First-principles data

compound & symmetry & functional & bandgap of the input band structure (HSE06 with SOC) [eV] \\
\hline
beta-CdP2 & P43212 & r2SCAN's bands fitted to HSE06's (with spin-orbit coupling) & 2.12 \\